DFT results

When niobium replacing hafnium (site 1 of 3) in Hf3P2 (space group Pnma, no. 62) (1 out of 24) is calculated with r2SCAN (remark: doubtful: it includes the strain energy of another functional's geometry), the substitution energy is 0.7 eV.
We ran PBEsol on calcite-type CO3Zn and found that its mean electronic relative permittivity is 3.486.
When SnTe4W (space group Imma, no. 74) is calculated with r2SCAN, the density of states within about 0.4 eV of the Fermi level is 0.476 states/eV per atom.
We ran PBEsol on a (100)-oriented Bi2InTl surface (space group Pmma, no. 51) (film thickness 7.2 Å) and found that its work function is 4.1 eV.
When Cu substituting for Ni (8-fold site) in IrCo2Ni3Al6 (space group Fmmm) (1 in 6) is calculated with revTPSS, the density of states within about 0.4 eV of the Fermi level is 0.450 states/eV per atom and the spin polarisation near the Fermi level is -11.92 %.
When Al4As4Ga2PSb (space group C222, no. 21) is calculated with PBE+D3(BJ), the volume is 23 Å³ per atom.
We ran vdW-DF on GeIrNi3Si3 (space group Pm, no. 6) (remark: doubtful: it includes the strain energy of another functional's geometry) and found that its formation energy is -0.3 eV per atom.
We ran PBE on InO6TlV2 (space group R3, no. 146) and found that its mean electron effective mass is 3.07 electron masses.
When a (0001)-oriented ilmenite-type GeMgO3 surface (film thickness 13.9 Å) is calculated with r2SCAN, the ionization potential is 5.8 eV.
We ran LDA on a (110)-oriented chalcopyrite CuGaSe2 surface (space group I-42d, no. 122) (film thickness 4.0 Å) and found that its ionization potential is 5.9 eV.
When the (101) surface of Ta2Co (space group I4/mcm) (5.8 Å film) is calculated with PET-OMat-S (machine-learned potential), the surface energy is 2.6 J/m².
When cubic ReO3 (space group Pm-3m) is calculated with r2SCAN+rVV10 (remark: doubtful), the density of states within about 0.4 eV of the Fermi level is 0.277 states/eV per atom.
We ran PET-MAD-S 1.6+D3(BJ) (machine-learned potential) on a neutral indium-on-gallium antisite defect (site 1 of 4) in GaInN2 (space group P3m1, no. 156) (48-atom supercell, referenced to the pure elements) and found that its formation energy is 0.8 eV.
When a neutral tellurium-on-molybdenum antisite defect (next to 6 Se) in MoSeTe (space group P-6m2, no. 187) (24-atom supercell, referenced to the pure elements) is calculated with LDA, the formation energy is 4.5 eV.
We ran PBEsol on a (10-10)-oriented InN3Sc2 surface (space group P-3m1, no. 164) (film thickness 8.4 Å) and found that its mean distance to the nearest neighbour is 2.078 Å, its distance between the film's outermost nuclei is 7.233 Å and its shortest distance between two atoms is 1.987 Å.
When a (001)-oriented wolframite-type O4WZn surface (film thickness 5.0 Å) is calculated with PBE, the ionization potential is 7.8 eV.